| Formula | Space group | Case | Theory | Remark | ΔE_f [eV per atom] | expt. |
|---|---|---|---|---|---|---|
| Si4C3Ge | Pmm2 | - | DFT-LDA | doubtful: it includes the strain energy of another functional's geometry | 0.33 | - |
| Fe-Co-Pd-Ni compound Fe3CoPdNi7 | Pmm2 | - | PET-OMat-S (machine-learned potential) | - | -0.07 | - |
| PtMnSi (platinum manganese silicide) | F-43m | - | GGA-PBE | doubtful | -0.39 | - |
| Hf3TaSe7Te | P3m1 | - | r²SCAN | doubtful: it includes the strain energy of another functional's geometry | -1.27 | - |
| AlSb (aluminum antimonide) | F-43m | - | DFT-LDA | - | -0.20 | formation enthalpy = -50.2 kJ/mol (cubic, 298 K) |
| Ta2NbGe3 (tantalum niobium germanide) | P-3m1 | - | PET-OMat-S (machine-learned potential) | - | 0.04 | - |
| K2CuSbCl6 | Fm-3m | - | revPBE | doubtful: it includes the strain energy of another functional's geometry | -1.13 | - |
| In6WSSe4 | - | two-dimensional structure | PBE+D3(BJ) | doubtful: a label or description may not fit the structure that was computed | -0.04 | - |